Calculated properties

1. Ca$_2$Pt$_9$Ga$_6$ (P6/mmm): r²SCAN absorption of a small sphere in water (400 to 700 nm) 19 μm²/μm³, absorption of a small sphere in water (700 to 1350 nm) 4.1 μm²/μm³
2. CaLaPt2Zn4 (Amm2): r²SCAN absorption of a small sphere in water (400 to 700 nm) 19 μm²/μm³, absorption of a small sphere in water (700 to 1350 nm) 5.2 μm²/μm³